Simulation summary

* CF2Sm2 (space group P-3m1): r2SCAN energy above the ground-state hull 0.0 meV atom⁻¹
* GaPd8Pt2 (space group C2/m): r2SCAN main component V_zz of the EFG tensor at Pt -4.68 ×10²¹ V/m², Pt quadrupolar asymmetry parameter η_Q 0.01
* K3Ag2CrF9 (space group P-3m1): HSE06 theoretical VBM–CBM gap 0.2 eV
* CaIr2La2 (space group P4/mbm), 193Ir Mössbauer spectrum: r2SCAN QS(Ir) 1.20 mm/s, main component V_zz of the EFG tensor at Ir 7.24 ×10²¹ V/m², Ir quadrupolar asymmetry parameter η_Q 0.67
* FeGe2In3La3 (space group P-62m): r2SCAN n(La 5d) per atom summed over filled states 2.2, La 5d-band center vs. E_F (occupied states) -2.19 eV, n(La 4f) per atom summed over filled states 0.2, La 4f-band center vs. E_F (occupied states) -1.50 eV, n(Fe 3d) per atom summed over filled states 6.7, Fe 3d-band center vs. E_F (occupied states) -2.26 eV
* YOsB4 (space group Pbam), 189Os Mössbauer spectrum: r2SCAN Os isomer shift relative to a ¹⁸⁹Ir source 0.12 mm/s, Os Mössbauer quadrupole coupling constant e²qQ 5.04 mm/s, main component V_zz of the EFG tensor at Os 7.08 ×10²¹ V/m², Os quadrupolar asymmetry parameter η_Q 0.52
* RbAuCl2 (space group R-3m): r2SCAN+rVV10 unsigned quadrupole coupling constant (QCC) of Au 525 MHz, maximum gold nuclear quadrupole resonance (NQR) frequency 263 MHz
* CrP3O9 (space group P21/c), at 600 K: r2SCAN+U lattice thermal conductivity (k_L) 1.7 W/m·K, lattice contribution to thermal conductivity in the isotopically pure limit 1.7 W/m·K, lattice thermal conductivity of a polycrystal with 100 nm grains 1.5 W/m·K, lattice heat diffusivity 0.73 mm²/s, specific-heat-weighted anharmonic phonon linewidth in percent of frequency 2.9
* S9Sb8Se3 (space group P-1): r2SCAN+SOC (remark: The undoped crystal's own electrons and holes change the coefficient by 10 μV/K or more up to 10¹⁸ per cm³ at 900 K, and the second set's often at heavier doping and lower temperature too. Those values hang on the gap, and on giving electrons and holes the same relaxation time. r2SCAN usually makes a gap too narrow. In the DFT code and without spin-orbit coupling, HSE06 gives these bands a gap of 1.68 eV) Seebeck coeff. (intrinsic, 2nd most conductive direction, 600 K) 12 uV/K, Seebeck coefficient S of the undoped material at 600 K along the principal axis of lowest conductivity 32 uV/K
* Ag2SiTe3 (space group Cc): r2SCAN+rVV10 rms vibrational amplitude of Te in the a direction at 298 K 0.147 Å, rms vibrational amplitude of Te in the b direction at 298 K 0.139 Å, root mean square atomic displacement (Te, ∥ c, 298 K) 0.157 Å
* Au2CaGa5 (space group Immm), 197Au Mössbauer spectrum: r2SCAN QS(Au) 1.14 mm/s, main component V_zz of the EFG tensor at Au 10.0 ×10²¹ V/m², Au quadrupolar asymmetry parameter η_Q 0.66
* KO12P3Sn4 (space group R3c): r2SCAN root mean square atomic displacement (O, ∥ c, 298 K) 0.136 Å, 298 K rms displacement ⟨u_⊥c²⟩^(1/2) of oxygen atoms 0.139 Å